{"formula": "AlHf4Ni", "sg": "I422", "xc": "mBEEF", "density of states within about 0.2 eV of the Fermi level [states/eV per atom]": 1.063}
{"formula": "magnesium gallium selenide", "sg": "I-42m", "xc": "PET-MAD-S 1.6 (machine-learned potential)", "energy of formation [eV/atom]": -0.92}